{"compound": "NbP", "space_group": "#109", "system": "unsupported (112) film with a thickness of 1.09 nm, made, 10 atomic layers thick, different top and bottom surfaces, ordered adsorption of O (3.4 atoms/nm²) on the Nb-terminated top only, conduction along [11-1] at 300 K", "method": "PBEsol + non-self-consistent spin-orbit coupling on rescaled r²SCAN geometries", "remark": "not checked against measurements; for the clean film: functionals differ widely on its moments", "G_bal/G_bal,clean along the same crystal direction": 0.981}
{"compound": "GaN", "system": "Ir atom occupying a Ga lattice site (Ir_Ga), charge +2, atom: Ir with 4 N at 1.93 to 1.98 Å, part of the defect", "method": "r²SCAN ΔSCF", "remark": "such values missed their lab check, which had only other elements; the frozen core may make Ir's shifts too large", "Ir 4f core-level binding energy shift relative to interstitial Ir in charge state +1 [eV]": 2.81, "initial-state contribution to the Ir 4f core-level shift relative to interstitial Ir in charge state +1 [eV]": 3.09, "final-state contribution to the Ir 4f core-level shift relative to interstitial Ir in charge state +1 [eV]": -0.28}
{"compound": "WSi2", "space_group": "#139", "system": "vanadium atom occupying a W lattice site", "method": "RPBE on r²SCAN geometries", "remark": "not checked against measurements; may not be converged with the cell's size", "solution energy of V relative to bulk V and bulk W [eV]": -0.47}
{"compound": "gas-phase reaction HfH2I2 + H2 → HfH3I + HI", "method": "ωB97M-V//ωB97X-D3(BJ)", "remark": "this method missed its lab check on transition metals' reaction enthalpies", "enthalpy of reaction at 298 K [kJ/mol]": 183.7, "Gibbs free energy of reaction at 100 °C and 1 bar [kJ/mol]": 174.5, "Gibbs free energy of reaction at 200 °C and 1 bar [kJ/mol]": 171.9, "Gibbs free energy of reaction at 300 °C and 1 bar [kJ/mol]": 169.4, "Gibbs free energy of reaction at 400 °C and 1 bar [kJ/mol]": 167.0}
{"compound": "Al(iPr-amd)Cl2 adsorbed on Al/Cu-terminated η2-CuAl(001) (axes b < c < a)", "system": "iPr-amd: N,N'-diisopropylacetamidinate", "method": "RPBE//rev-vdW-DF2", "remark": "the same calculation in rev-vdW-DF2 missed its lab check", "binding energy to the surface (negative if bound) [eV]": 0.27, "formation energy relative to Al(s), CH4(g), NH3(g), HCl(g) and H2(g) [eV]": 5.22}
{"compound": "O vacancy near the interface of SiO2 on Si3N4 (model 2)", "system": "layer: amorphous SiO2, distance from interface 1: 4.2 Å, bonded atoms: 2 Si, Fermi level: VBM of a-Si3N4, reference: O2 molecules", "method": "HSE06", "remark": "one site in one model; not checked against measurements", "formation energy of the defect with charge q = +2 [eV]": 6.41, "formation energy of the defect with charge q = +1 [eV]": 7.63, "formation energy of the defect with charge q = 0 [eV]": 5.38}
{"compound": "O vacancy with added NH near the interface of Al2O3 on Al0.25Ga0.75N(0001)", "system": "Al2O3/Al0.25Ga0.75N interface #1 (Ga-polar, (0001)), 0.8 Å on the amorphous Al2O3 side", "method": "HSE06", "remark": "one site in one model; a metastable level; this method missed its lab check", "(+2/+1) charge transition level above the VBM of Al0.25Ga0.75N [eV]": 0.98}
{"compound": "monoclinic ZrO2", "space_group": "#14", "system": "missing O atom adjacent to a Si atom occupying a Zr lattice site (v_O–Si_Zr), charge -1, spin 1/2, on the O site with 3 Zr at a mean 2.09 Å, about C1 symmetry, nucleus: O with 3 Zr at 2.06 to 2.15 Å, 2.95 Å from the atom with the most spin", "method": "r²SCAN on HSE06 geometries", "remark": "in a test radical the isotropic part was over 25% off the all-electron value", "isotropic hyperfine parameter a for ¹⁷O [MHz]": -13.5, "A_dip(¹⁷O) (A∥ = A_iso + 2A_dip) [MHz]": -1.22}
{"compound": "alpha-Al2O3", "space_group": "#167", "system": "La atom occupying an Al lattice site adjacent to a Ge atom occupying an Al lattice site (La_Al–Ge_Al), charge 0, spin 1/2, about C1 symmetry, nucleus: La with 9 O at 2.14 to 2.88 Å, part of the defect, 3.31 Å from the atom with the most spin", "method": "r²SCAN on HSE06 geometries", "remark": "this charge is never the stable one; the isotropic part lacks core polarization", "isotropic part of the ¹³⁹La hyperfine tensor [MHz]": -2.00, "axial component T of the ¹³⁹La A-tensor (A∥ = a_iso + 2T) [MHz]": 0.45}
{"compound": "Mo", "space_group": "Im-3m", "system": "C-H pair (interstitial C and interstitial H), 108-site supercell, 3.58 Å apart, sharing 1 host neighbour, C beside 6 Mo, H beside 4 Mo", "method": "PBEsol on rescaled r²SCAN geometries", "remark": "not checked against measurements; the interaction reaches far, so further shells and periodic images may matter", "binding energy of the complex (positive if association is favoured) [eV]": 0.090}
{"compound": "amorphous mixed oxide of indium, gallium and zinc in the atomic proportions 4:1:1", "system": "O atom (bonded to 4 In at 2.15 to 2.28 Å), quenched sample no. 5, free of defects", "method": "r²SCAN", "remark": "such values missed their lab check; a learned potential made the glass", "electric quadrupole coupling constant C_Q of the O-17 nucleus [MHz]": 1.99, "η (EFG)": 0.52}
{"compound": "Co", "space_group": "Fm-3m", "system": "(501) surface, unreconstructed, vicinal to (100)", "expt.": "Co (Fm-3m): mean surface energy 1.95 J/m² (solid-vapour, near melting point)", "method": "RPBE on rescaled PBEsol geometries", "remark": "not checked against measurements", "surface energy σ [J/m^2]": 2.33}
{"compound": "Ge(100)-(2×1), with one SH and one H on each dimer, and every SH on the same side of the row", "system": "O atom (in ClMoO2; bonded to Mo; one of 2 alike) of the adsorbed product of the step S-H* + MoO2Cl2 → S-MoO2Cl* + HCl, coverage 0.78 per nm²", "method": "r²SCAN ΔSCF on r²SCAN+rVV10 geometries", "remark": "not checked against measurements; the product may have lower forms", "initial-state contribution to the O 1s core-level shift relative to O bonded to Mo in gas-phase MoO2Cl2 [eV]": -0.52}
{"compound": "WN", "space_group": "#221", "system": "B interstitial migration, rate-limiting transition state for 3D diffusion, B adjacent to 1 N", "method": "r²SCAN", "remark": "rough, from a coarse k-mesh", "Ω_rel [Å³]": 9.9}
{"compound": "bare Cu(100)", "system": "surface Cu atom (bonded to 8 Cu, and to O of the adsorbate; level with the adsorbate-free surface's top heavy atom; one of 4 alike) beside intact adsorbed Mo(CO)6, coverage 0.99 per nm²", "method": "PBEsol ΔSCF on r²SCAN+rVV10 geometries", "remark": "its lab check passed, but had no case like this; at best metastable, as a reacted form is lower", "Cu 2p3/2 core-level binding energy relative to EF (calibrated against one experimental peak) [eV]": 932.49, "Cu 2p3/2 core-level shift with respect to the substrate line [eV]": -0.32}
{"compound": "fluorinated w-ZnO(10-10), 11.9 F nm⁻²", "system": "C atom (bonded to 3 H and C; one of 2 alike) of intact adsorbed iPrOH, at a coverage of 0.75/nm²", "method": "HSE06 ΔSCF on r²SCAN+rVV10 geometries", "remark": "not checked against measurements; the surface is metastable, as it has a lower form; a bond of the surface opens", "C 1s core-level shift (CLS) relative to C bonded to 3 H and C in gas-phase iPrOH, averaged over 2 such atoms [eV]": 0.54}